Calculated properties

SrMo2O4(AsO4)2(010) (space group #14) by DFT (r2SCAN) → surface formation energy 0.36 J/m²
B8 AlAs(11-22) by DFT (r2SCAN) → surface formation energy 0.63 J/m²